Compound; Symmetry; Method; Mixing energy relative to Sn2GeSi and Sn2GePb in the R-3m structure [meV per atom]
Sn4Ge2PbSi; Cm, monoclinic; PET-OMat-S (machine-learned potential); -3.079